Computed values

Within PBE+D3(BJ), Cd2Mg5Hg3S8TeSe (space group Pm) (remark: doubtful: it includes the strain energy of another functional's geometry) is found to have a formation energy referenced to the Pm phases of Cd2Hg8S8TeSe and Cd2Mg8S8TeSe of 10.49 meV/atom.